Calculated properties

Q: What does PBE0-D3(BJ)//ωB97X-D3(BJ) give for the vapor-phase protolysis AlH(CH3)2 + CH3C(O)OH -> AlH(CH3C(O)O)(CH3) + CH4?
A: The ΔH_rxn at 298 K is -214.2 kJ/mol.

Q: What does DD-PBE0 on HSE06 geometries give for a pair made of an Al substitutional on Y and an Al substitutional on Y (Al(Y)–Al(Y)) in cubic yttrium oxide (Ia-3) (charge +1, spin 1/2, on the Y site with 6 O at a mean 2.28 Å and the Y site with 6 O at a mean 2.28 Å, about C1 symmetry, nucleus: Al with 5 O at 1.85 to 1.97 Å, part of the defect, 1.97 Å from the atom with the most spin) (remark: a lower, rearranged state exists; the isotropic part lacks core polarization)?
A: The ²⁷Al isotropic hyperfine coupling constant is -21.7 MHz and the ²⁷Al dipolar hyperfine coupling b (A∥ = a_iso + 2b) is 0.90 MHz.

Task: estimate the G0W0@ωB97X-D3(BJ)//ωB97X-D3(BJ) result for gaseous SiFClBr2 (name: dibromochlorofluorosilane).
Answer: binding energy of occupied level 1, counted from the highest, with levels of like energy grouped 11.3 eV, binding energy of occupied level 2, counted from the highest, with levels of like energy grouped 11.5 eV, binding energy of occupied level 3, counted from the highest, with levels of like energy grouped 11.8 eV, binding energy of occupied level 4, counted from the highest, with levels of like energy grouped 12.2 eV, binding energy of occupied level 5, counted from the highest, with levels of like energy grouped 12.7 eV and binding energy of occupied level 6, counted from the highest, with levels of like energy grouped 13.1 eV

Task: estimate the DFT-PBEsol result for the band of the symmetric C-H stretch of CH2 bonded to two C (one mode per cell) at the reacting site before the step O-H* + O-Ru(EtCp)* → (O)2Ru* + EtCpH (earlier: Ru(EtCp)(dmpd) binds at O-H and loses dmpd as Hdmpd; dmpd = 2,4-dimethylpentadienyl) on amorphous SiO2 with 4.1 OH per nm² (1.5 nm² cell) (remark: one small patch, and a learned potential made the glass).
Answer: mean internuclear distance r of the bonds taking part in the stretch 1.109 Å

Q: What does RPBE at r²SCAN's lattice give for a pair made of a N substitutional on P and a Ga vacancy defect (N(P)–Vac(Ga)) in zinc-blende gallium phosphide (F-43m) (charge -1, C3v symmetry, local vibrational mode: the highest of 2, 2-fold degenerate) (remark: the cell may be too small)?
A: The harmonic frequency calculated in the 64-atom host supercell with one k-point is 625 cm-1.

Task: estimate the DFT-HSE06 result for Sc on Hf's site next to Sc on Hf's site in monoclinic HfO2 (P21/c) (charge -1, spin 1/2, about C1 symmetry) (remark: this charge is never the stable one).
Answer: summed spin population Σρ(Hf) -0.01 electrons, summed spin population Σρ(O) 1.03 electrons and summed spin population Σρ(Sc) -0.02 electrons

Q: What does DFT-r2SCAN give for interfacial Au at coincident Mo(001)/TiN(001) (0.79 nm² of interface per solute atom, surface cell ratio 8:9, relative rotation 45°, residual TiN strain -0.7% / -0.7%) (remark: this method missed its lab check; an idealized interface, with no sites tried inside the TiN)?
A: The Rice-Wang strengthening energy per solute atom (positive = strengthening, negative = embrittling), solute remaining on the Mo surface is 0.31 eV and the W_sep(segregated) − W_sep(clean), solute on the Mo free surface is 0.06 J/m^2.

Task: estimate the TASK on r²SCAN+rVV10 geometries result for the Pt(111)/w-AlN(0001)/Pt(111) capacitor in short circuit (8 cation planes thick, fcc Pt strained to fit the film, single domain, with 1/3 O added for each outermost cation at its top interface, polarized away from the top interface) (remark: not checked against measurements; an electrode reconstructed; an interface reacted).
Answer: out-of-plane electric field Ez inside the film (negative if antiparallel to P) 0.9 MV/cm

Task: estimate the harmonic transition-state theory on rev-vdW-DF2 result for the reaction Ir(C2H4)2(acac)* + H* → Ir(C2H4)2* + Hacac* on Ir(100) (Hacac: acetylacetone (enol), acac: acetylacetonate) (remark: this method missed its lab check on barriers; the saddle is only one stage's, and another may be higher; DFT didn't follow the whole path; an earlier saddle may be higher).
Answer: 200 °C forward rate constant per site at unit coverages, log10(k/s⁻¹) 3.1, 300 °C forward rate constant per site at unit coverages, log10(k/s⁻¹) 4.8 and 400 °C forward rate constant per site at unit coverages, log10(k/s⁻¹) 6.0

Q: What does PBEsol ΔSCF on HSE06 geometries give for a Si atom (bonded to 3 O at 1.74 to 1.93 Å; 3.2 Å from the defect's centre; 1.1 Å into the amorphous SiO2 from the interface) at an O vacancy with 2 La in place of Hf and Zr beside it (charge -2; 0.8 Å into the orthorhombic Hf0.5Zr0.5O2 from the interface) in a stack of (100)-oriented orthorhombic Hf0.5Zr0.5O2 on amorphous SiO2 (remark: atoms' shifts narrowly missed their lab check; one small model of the interface; the alloy is an ordered stand-in; the frozen core made Si's shifts 12% too large in test molecules)?
A: The defect-induced shift in the Si 2p binding energy of the same atom is -2.06 eV, the initial-state component of the Si 2p CLS vs. the same atom in the defect-free cell is -1.80 eV and the contribution of final-state screening to the silicon 2p XPS shift compared with the same atom without the defect is -0.26 eV.

Task: estimate the B3LYP-D4/C-PCM with no outer waters result for aqueous [Sc(H3SiO4)2(H2O)4]⁺ (octahedral, singlet, ligand bound by 2 O, protonated at O ×6; ligand, in any protonation state: silicate).
Answer: maximum harmonic vibrational wavenumber 3838 cm-1

Q: What does a mean-field microkinetic model on optB88-vdW//rev-vdW-DF2 (worse than guessing on published processes) give for thermal ALD, Ni(EtCp)2/H2O2, Ni on Ni(111) (doses: 10 Pa for 2 s then 100 Pa for 10 s, with 5 s purges) (remark: this model missed its lab check; the model has no sink for the precursor's carbon, so any that stays limits growth)?
A: The minimum temperature of the ALD window, scanned from 50 to 400 °C is 225 °C.

Q: What does binary-encounter-Bethe (BEB) theory on Hartree-Fock orbitals with an ωB97M-V threshold give for gaseous B(SMe)3 (name: tris(methanethiolato)borane) (remark: this method missed its lab check)?
A: The total electron ionization (EI) cross-section maximum is 21.5 Å².

Task: estimate the HSE06 on r²SCAN geometries result for an In atom (bonded to 5 O at 2.05 to 2.34 Å) in In-Ga-Zn oxide (amorphous, 1:3:2 metal atomic ratio) (sample 6, generated by quenching, no defect introduced) (remark: such values missed their lab check, which had only other elements; a learned potential made the glass).
Answer: ¹¹⁵In quadrupolar coupling constant C_Q -258 MHz

Task: estimate the transition-state theory on rev-vdW-DF2//r²SCAN+rVV10 result for the reaction SiH3* → SiH2* + H* (further dissociation; following SiH3(NiPr2) → SiH3* + NiPr2*; the grafted Si is bonded to one O of the surface) on anatase-TiO2 (101) surface without adsorbates (surface cell area 1.16 nm²) (remark: not checked against measurements).
Answer: log10 of the rate constant in s⁻¹ at 100 °C 0.2, log10 of the rate constant in s⁻¹ at 200 °C 2.8, log10 of the rate constant in s⁻¹ at 300 °C 4.4 and log10 of the rate constant in s⁻¹ at 400 °C 5.6

Task: estimate the DFT-HSE06 result for a Si dangling bond (backed by three Si) with added SH near the interface of SiO2 on Si0.75Ge0.25(001) strained to Si (0.8 Å into the Si0.75Ge0.25 from interface 2) (remark: one site in one model; the site was built around H, so may be tight; a lower structure may be missing; its depth differs with its charge; not checked against measurements).
Answer: passivation reaction energy (negative if exothermic) exchanging atoms with orthorhombic S8 and H2 molecules (Fermi level at mid-gap of Si0.75Ge0.25) -0.99 eV and reaction energy for defect + H2S → passivated defect + 1/2 H2 (negative if exothermic), Fermi level at midgap of Si0.75Ge0.25 -0.56 eV

Task: estimate the HSE06 on r²SCAN geometries result for an O atom (bonded to 2 In and 2 Ga at 1.84 to 2.23 Å) in In-Ga-Zn oxide (amorphous, 2:1:2 metal atomic ratio) (sample 6, generated by quenching, no defect introduced) (remark: such values missed their lab check; a learned potential made the glass).
Answer: nuclear quadrupole coupling constant C_Q of ¹⁷O 2.47 MHz

Task: estimate the r²SCAN+rVV10 result for a free-standing (011) film of 8 cation layers cut from polar orthorhombic (Pca21) ZrO2 (polar axis c, with 3 × (O replaced by 2 F) on each face per 38 Å² cell) (remark: not checked against measurements).
Answer: mid-film polar off-centering as a proportion of bulk, measured along the bulk off-centering direction 59 % and relative cation–anion displacement at the centre of the film (positive for cations shifted towards the positive surface) 0.089 Å

Q: What does DFT-r2SCAN give for an O atom (bonded to 1 In, 1 Ga and 1 Zn; 3.30 Å from the defect) at an O vacancy (charge 0; the missing O was bonded to 1 In, 1 Ga and 1 Zn; nearest metals In at 1.8 Å, Ga at 2.5 Å, Zn at 2.6 Å, Zn at 2.7 Å and In at 3.3 Å) in In-Ga-Zn oxide (amorphous, 3:2:1 metal atomic ratio) (remark: not checked against measurements; a learned potential made the glass; it may ionize in a larger cell; with the core hole its sign may differ)?
A: The initial-state O 1s core-level shift (CLS) from the mean O binding energy in the defect-free film is 0.27 eV and the initial-state ΔBE(O 1s) vs. the same atom without the defect is -0.02 eV.

Q: What does r²SCAN with HSE06 band edges give for a Na substitutional on Ge (Na(Ge)) in zinc-blende GeSi (remark: not converged with the cell's size; a charge may not be stable)?
A: The ZPL (h⁺ capture at q = -1) is 0.58 eV, the E_rel (h⁺ capture at q = -1) is 0.16 eV and the classical energy barrier for hole capture by multiphonon emission at charge -1 is 0.27 eV.

Q: What does r²SCAN ΔSCF on r²SCAN+rVV10 geometries give for an O atom (in C9H9O3Ru; bonded to C; O-C 1.17 Å; one of 2 alike) of the adsorbed product of the step Ru(dmbd)(CO)3 → C9H9O3Ru* + H* (Ru(dmbd)(CO)3 dissociates at a C-H bond of one of the diene's methyls; dmbd = 2,3-dimethylbutadiene) on (2×2)-O_fcc/Pt(111) at θ_O = 0.25 (0.94 nm⁻² coverage) (remark: not checked against measurements; the program warned about the relaxation's electronic state; the product may have lower forms)?
A: The O 1s binding energy plus the adsorbate-free surface's work function, minus the 1s binding energy of O bonded to C in gas-phase Ru(dmbd)(CO)3 is -2.32 eV, the initial-state part of the O 1s shift (relative to O bonded to C in gaseous Ru(dmbd)(CO)3, after adding the adsorbate-free surface's work function) is 0.34 eV and the final-state (screening) part of the O 1s shift (relative to O bonded to C in gaseous Ru(dmbd)(CO)3, after adding the adsorbate-free surface's work function) is -2.66 eV.

Task: estimate the PBEsol (partly with r²SCAN force constants) + T-matrix and Boltzmann transport result for a C substitutional on In (C(In)) in zinc-blende indium phosphide (charge state -1, off-center C, free-carrier scattering neglected, defect concentration 1×10²⁰ cm⁻³, 300 K, RTA) (remark: the same calculation in r2SCAN missed its lab check on dopants that give free carriers; the defect's scattering is probably a little low; rough, as its electronic state depends on the k-points; the force constants are rough).
Answer: cut-off frequency below which phonon modes account for 50% of the lattice heat conduction 0.84 THz and phonon mean free path ℓ at which the normalised accumulated κ is 50% 600 nm

Q: What does RPBE on rescaled r²SCAN geometries give for a free-standing 0.48 nm diameter [100] nanowire of OsAl (Pm-3m) (4 atoms per repeat, as Al2Os2, 300 K, current along the wire) (remark: not checked against measurements)?
A: The G_ball is 4.09 G₀, the specific ballistic conductance Gb/A is 1.72 ×10¹⁵ S/m², the (G_bal/A)/(G_bal/A)_bulk is 1.40 and the conductivity ratio σ/σ_bulk assuming equal, constant relaxation times is 1.06.

Task: estimate the PBE0-D3(BJ)//ωB97X-D3(BJ) result for the gas-phase reaction TaBr4I + HI → TaBr3I2 + HBr (remark: the same calculation in ωB97M-V missed its lab check on activation energies; the saddle lies below the separated products).
Answer: enthalpy barrier at 298 K with respect to the free reactants on the singlet potential energy surface 7.4 kJ/mol

Task: estimate the r²SCAN+rVV10 result for the etch step (*N)2(*NH)Zr(NH2) + HF(g) + H2O(g) → (*N)2(*NH)ZrF + H2O(g) + NH3(g) (HF replacing NH2, with H2O as the proton's relay; Zr in place of the reacting Si atom; the site also has a dative bond to *NH) on β-Si3N4(0001) slab capped with 6.0 NH2/nm² and 6.0 NH/nm² (1.50 nm² supercell) (remark: the saddle covers only a later part of the step; the saddle may be that of another motion).
Answer: zero-point correction to the activation barrier (from an intermediate) -0.06 eV and ΔZPE (separated reactants → TS) 0.21 eV

Q: What does r²SCAN+rVV10//rev-vdW-DF2 give for CH2CHCHCH* dissociation to CH2CHCCH* + H* at the (100) surface of rhodium (remark: not checked against measurements)?
A: The ΔrE for separately adsorbed species is -0.44 eV.

Task: estimate the optB86b-vdW on r²SCAN geometries result for a substitutional Be atom (Be(Nb)) in niobium (Im-3m) (remark: not checked against measurements).
Answer: solution energy of Be relative to bulk Be 0.66 eV

Q: What does DFT-HSE06 give for N-on-O substitutional defect near the amorphous HfO2/amorphous InGaZn4O7 heterointerface (interface 2, depth 0.7 Å into a-HfO2, 3 hafnium neighbors) (remark: one site in one model)?
A: The total spin magnetic moment (q = +1) is 0.00 Bohr magnetons, the shortest bond length of the N atom, to O, charge state +1 is 1.457 Å and the atomic charge of N in the intrinsic atomic orbital basis, charge state +1 is -0.57 e.

Task: estimate the rev-vdW-DF2 result for the reaction TaH2(NH3)Cp2* → TaH(NH3)Cp2* + H* on N-terminated ε-TaN(10-11).
Answer: length of the breaking Ta-H bond in the transition state 3.26 Å, imaginary frequency of the transition state (magnitude, rigid slab) 35 cm-1, net adsorbate charge at the transition state from Bader analysis -0.77 e and zero-point energy correction to the forward activation energy -0.05 eV

Task: estimate the ωB97M-V/SMD//B3LYP-D4 result for the aqueous cleavage of the Ge-H bond of GeH2(GeH3)-H (a cluster model of germanium) by NH2O⁻ (3 further explicit waters, etchant at 1 mol/L, associative path) (remark: this method missed its lab check; ωB97M-V's barriers for Ge and SiGe are far above those from measured etch rates).
Answer: gas-phase ΔEel part of the activation Gibbs energy at 25 °C 110.2 kJ/mol, implicit-solvent correction to the activation free energy at 25 °C -27.6 kJ/mol, zero-point vibrational energy (ZPVE) contribution to the Gibbs energy of activation at 25 °C -9.6 kJ/mol, thermal enthalpy contribution to ΔG‡ at 25 °C 2.6 kJ/mol and −TΔS‡ at 25 °C 44.4 kJ/mol

Task: estimate the LAK on r²SCAN geometries result for an In atom (bonded to 5 O; 2.60 Å from the defect) at two interstitial H from a split H2 (charge 0; as one H on metal and a hydroxyl; the metals nearest to either H are Zn at 1.6 Å, Zn at 1.7 Å, In at 2.6 Å, Zn at 2.6 Å and In at 2.6 Å) in In-Zn-O in the amorphous phase (In:Zn at. ratio 2:1) (remark: such values missed their lab check, which had only other elements; a learned potential made the glass).
Answer: ¹¹⁵In quadrupolar coupling constant C_Q 374 MHz

Task: estimate the r²SCAN+rVV10//rev-vdW-DF2 result for AlH(CH3) adsorbed on Al-terminated RuAl(100) precovered with 11.2 CO per nm² (1.07 nm² cell) (remark: the same calculation in rev-vdW-DF2 missed its lab check on clean surfaces; the layer rearranges into a higher form than its reference, and a lower one may exist; an adsorbed state may be short-lived).
Answer: formation energy relative to Al(s) and CH4(g) 0.88 eV